compound	symmetry	case	method	remark	result
AgCa₂N	Cmcm	neutral interstitial boron atom (Bᵢ), supercell size: 32 atoms, reference: pure elements	HSE06 hybrid DFT	doubtful: it includes the strain energy of another functional's geometry	formation enthalpy 0.55 eV
Sc₅GeSe₅	C2/m	-	HSE06 hybrid DFT	-	formation enthalpy -1.77 eV per atom
InAgScY	F-43m	-	r2SCAN meta-GGA	-	electronic DOS in a window of about ±0.4 eV centered on the Fermi energy 0.734 states/eV per atom
Hf6Ir5Rh	P-1	neutral Hf interstitial, 24-atom cell, from the pure elements	r2SCAN meta-GGA	-	formation enthalpy 5.54 eV
Zn₄Cd₂S₃Te₃	P3m1	-	optPBE-vdW	-	theoretical HOMO-LUMO gap 0.000 eV
GaIr₂LaGe	P4/nmm	-	r2SCAN+D3(BJ)	-	electronic DOS in a window of about ±0.2 eV centered on the Fermi energy 0.582 states/eV per atom
A15 Ta3Au	Pm-3n	Ir substituting for Au, 1 in 8	r2SCAN meta-GGA	-	ΔE_sub -1.91 eV
Nb4Ru	C2/m	-	DFT (PBEsol)	-	volume 16.6 Å³ per atom